Simulation summary

formula & system & theory & remark & result \\
\hline
the reaction SiH2I2* → SiH2I* + I* on Ni/Si-terminated NiSi(111) precovered with 5.2 I per nm² & 1.16 nm² cell & r²SCAN+rVV10//rev-vdW-DF2 & not checked against measurements; it may split as it lands; the layer rearranges into a higher form than its reference, and a lower one may exist; an adsorbed state may be short-lived & reaction energy (each species adsorbed separately) 0.21 eV \\
clean (0001) surface of Co & reaction ZnEt* → Zn* + Et* (further dissociation; following ZnEt2 → ZnEt* + Et*; the grafted Zn is bonded to three Co of the surface), 0.84 nm² cell & RPBE//r²SCAN+rVV10 & not checked against measurements & reaction energy 0.76 eV; reaction energy (to the product, at the best site found) 0.69 eV \\
CH3C(C)NCCHN* → CH3C(C)NC* + HCN* on the Al/Co-terminated CoAl(110) surface with 14.3 preadsorbed Al atoms/nm² & 0.91 nm² cell & optB88-vdW//rev-vdW-DF2 & not checked against measurements; an adsorbed state may be short-lived & reaction energy (each species adsorbed separately) 0.58 eV \\
decomposition of Al(C2H5)(CH3O)* to Al(C2H5)* + CH3O* on D0₂₃-structured (I4/mmm) ZrAl3(110) with Al termination & - & rev-vdW-DF2 & this method puts whole depositions too far uphill & reaction energy (each species adsorbed separately) 0.12 eV \\